r2SCAN+rVV10 run on CsKLiI3 (Cmcm) finished: mean electron effective mass = 0.35 m_e
DFT-r2SCAN run on Sr2N2Br (C2/c, #15) finished: mean electron effective mass = 0.98 m_e
r2SCAN+rVV10 run on SnCs2Br5Cl (I4mm, #107) finished: mean electron effective mass = 0.41 m_e
r2SCAN+rVV10 run on NpInNaS4 (Imma, #74) finished: mean electron effective mass = 9.00 m_e
DFT-r2SCAN run on Be4H7Cl (Pmn21, #31) finished: mean electron effective mass = 0.67 m_e
r2SCAN+rVV10 run on C11H16Ag4I4N4 (P2/c) finished: mean electron effective mass = 1.20 m_e
r2SCAN+rVV10 run on BeCu2GeTe4 (I-4, #82) finished: mean electron effective mass = 0.21 m_e
DFT-r2SCAN run on AlScSr2O5 (Cmc21, #36) finished: mean electron effective mass = 0.88 m_e
r2SCAN+rVV10 run on Ba2GeTe3 (C2/c, #15) finished: mean electron effective mass = 0.56 m_e
DFT-r2SCAN run on MgEu2H6 (P-3m1, #164) finished: mean electron effective mass = 0.54 m_e
r2SCAN+rVV10 run on C2H2BrN3Zn (P21/c, #14) finished: mean electron effective mass = 3.80 m_e
r2SCAN+rVV10 run on Ga2SrBr8 (C2/m, #12) finished: mean electron effective mass = 0.46 m_e
DFT-r2SCAN run on Pu3CdK2O12 (P2/c, #13) finished: mean electron effective mass = 5.80 m_e
r2SCAN+rVV10 run on Cs4Br3Cl (Cmmm, #65) finished: mean electron effective mass = 0.39 m_e
r2SCAN+rVV10 run on C4H10NO5P (P-1) finished: mean electron effective mass = 14.00 m_e
r2SCAN+rVV10 run on KGdSiTe4 (P21) finished: mean electron effective mass = 1.20 m_e